First-principles data

formula & symmetry & theory & density [g/cm³] & energy above competing phases [meV/atom] & cohesive energy [eV/atom] \\
\hline
trigonal TcAg$_2$Cl$_6$ & P$\bar{3}$1m & r2SCAN+rVV10 & 4.35 & 21 & 3.20 \\